First-principles data

compound & space group & case & functional & remark & result \\
\hline
SrMn2C2 & I4/mmm & (100) surface, 7.1 Å film & optB88-vdW & - & magnetization M 0.58 μB per atom \\
Ti$_2$TaNb$_8$ & No. 12 & - & DFT (PBEsol) & - & DOS within ~0.4 eV of E$_F$ 1.468 states/eV per atom \\
WRu$_3$CoSi$_5$(110) surface & No. 99 & d$_{slab}$ = 8.2 Å & SG4 & doubtful: the k-mesh, or the interpolation on it, may be too coarse & workfunction 4.77 eV \\
CaNi$_5$Al$_7$ & No. 44 & - & DFT (PBEsol) & - & DOS within ~0.4 eV of E$_F$ 0.482 states/eV per atom \\
PtPdNi$_2$Si$_2$ & No. 99 & - & HSE06 hybrid DFT & - & DOS within ~0.4 eV of E$_F$ 0.117 states/eV per atom \\
Fe$_8$Ga & No. 139 & neutral vacancy on the Fe sublattice (VFe) (8-fold site), 27-atom host supercell & r²SCAN+rVV10 & - & DOS within ~0.4 eV of E$_F$ 0.658 states/eV per atom; DOS spin polarization near E$_F$ -47.70 %; net spin magnetization integrated over the cell 61.18 μ_B; largest atomic spin magnetic moment 2.953 μ_B \\
AlICl$_6$ & No. 4 & Te substituting for Cl (TeCl) (site 6 of 6), site fraction 1/24 & DFT-LDA & - & net spin magnetization integrated over the cell 1.002 μ_B; largest atomic spin magnetic moment 0.407 μ_B \\
HfNiSi & No. 166 & - & DFT (PBEsol) & - & frequency of the lowest Γ-point optical mode (negative values denote imaginary frequencies) 20.86 cm^-1 \\
K$_2$NaZnF$_6$ & - & (110)-oriented slab, thickness of about 9 Å, with substitution of the outermost F by Cl & PBEsol+D3(BJ) & - & DOS within ~0.2 eV of E$_F$ 0.134 states/eV per atom \\
Sr$_2$IrPt$_3$Al$_4$ & No. 115 & neutral vacancy on the Pt sublattice (VPt) (4-fold site), pure-element reservoirs, 30-atom supercell & r2SCAN meta-GGA & - & energy of formation 2.52 eV \\
TiNb & No. 139 & - & r²SCAN+SOC & - & V/N 17.6 Å3/atom \\
Sc$_4$Ir$_7$Ge$_6$ & No. 229 & Ga substituting for Ge (GaGe), site fraction 1/12 & DFT-LDA & doubtful: it includes the strain energy of another functional's geometry & substitution energy 0.25 eV \\